## NbNiAs (Pnma), (210) slab, top layer As, then Nb
DFT-r2SCAN results
surface relaxation Δz of the outer As atoms (relative to the slab center, outward positive): 0.09 Å